DFT results

| compound | case | method | remark | change in apparent activation energy relative to the clean surface, both measured from the gas phase [eV] |
|---|---|---|---|---|
| reaction Ru(CH2CHCHCH2)(PhEt)* → Ru(CH2CHCHCH2)* + PhEt* on Ru(10-15) precovered with 5.9 CO per nm² | 1.69 nm² cell, PhEt: ethylbenzene | rev-vdW-DF2 | this method missed its lab check on clean surfaces' barriers; the clean surface's value is doubtful; the saddle is mainly another motion than the bond's breaking | 0.46 |
| reaction Ir(Me-amd)(CO)2* → Ir(CO)2* + Me-amd* on Ir(111) precovered with 7.4 O per nm² | 1.61 nm² cell, Me-amd: N,N'-dimethylacetamidinate | RPBE//rev-vdW-DF2 | DFT didn't follow the whole path; it binds differently on the clean surface | 1.95 |
| the reaction CH3OH* → CH3* + OH* on Rh(111) precovered with 2.5 Me-amd per nm² | 1.57 nm² cell, Me-amd: N,N'-dimethylacetamidinate | rev-vdW-DF2 | this method missed its lab check on clean surfaces' barriers; the barrier may be too high, as the path starts above the reactants' lowest state; it binds differently on the clean surface; the clean surface's cell may differ in width | 0.02 |
| reaction H2* → 2 H* on Co/Si-terminated CoSi(100) precovered with 17.9 H per nm² | 1.17 nm² cell | rev-vdW-DF2 | this method missed its lab check on clean surfaces' barriers; getting through the layer probably has a higher barrier; it binds differently on the clean surface | 0.28 |